Computed values

Compound  Theory  Remark  Activation energy from the adsorbed reactant [eV]  Saddle-point energy with respect to the gaseous reactant [eV]
the reaction Mo(CH2CHCHCH2)3* → Mo(CH2CHCHCH2)2(CH2CHCHCH)* + H* on Mo(110)  rev-vdW-DF2  this method missed its lab check  0.19  -6.45
reaction C6H6* → cyclo[CCHCHCHCHCH]* + H* on Mo/Si-terminated tetragonal MoSi2(110)  rev-vdW-DF2  this method missed its lab check  0.72  -0.05